Simulation summary

According to phonons at Γ and the response to a field (r²SCAN), Ba4In2Te2Se5 (Imm2) (temperature: 600, bands: hse06, carriers: electrons, doping: 19) has a static dielectric constant ε$_s$ (AMSET input) of 9.2 and an effective polar phonon energy of 18 meV.
According to r²SCAN+rVV10, a (0001) slab of In$_3$GaO$_6$ (R3) has a surface energy per unit area of 1.50 J/m2.
At the r2SCAN meta-GGA level, Zr$_2$Ni$_2$P$_3$ (C2/m) shows a heat of formation of -1.14 eV per atom.
According to r2SCAN meta-GGA, MnNi3Ga (Cmmm) has a heat of formation of -0.31 eV per atom.
At the r2SCAN meta-GGA level, Sb$_2$O(SO$_4$)(TeO$_3$) (P-1) shows a net magnetic moment μ of 0.00 μB per atom.
According to phonons at Γ and the response to a field (r²SCAN+rVV10), AgCuZnSiTe$_4$ (I-4) (temperature: 600, bands: hse06, carriers: holes, doping: 19) has a static dielectric constant ε$_s$ (AMSET input) of 11.6 and an effective polar phonon energy of 24 meV.
At the HSE06+D3 level, Sr2Bi2Te5 (P-3m1) shows an a-axis lattice thermal conductivity at 300 K (BTE, HSE06) of 2.86 W m⁻¹ K⁻¹, a κ$_L$ along b at 300 K (BTE, HSE06) of 2.86 W m⁻¹ K⁻¹, a lattice thermal conductivity along the c axis at 300 K (BTE, HSE06) of 1.71 W m⁻¹ K⁻¹, a 4-phonon scattering normalised by total scattering for heat-transporting modes at 300 K (phonon Boltzmann equation, HSE06 hybrid DFT) of 7.9 %, a lattice thermal conductivity along the most conductive direction at 300 K from the Boltzmann transport equation with HSE06 of 2.86 W m⁻¹ K⁻¹ and a thermal-conductivity-weighted median phonon mean free path at 300 K from HSE06 BTE calculations of 24.6 nm.
According to DFT (PBEsol), Sc$_2$ZnN (P6$_3$/mmc) has a net magnetic moment μ of 0.00 μB per atom.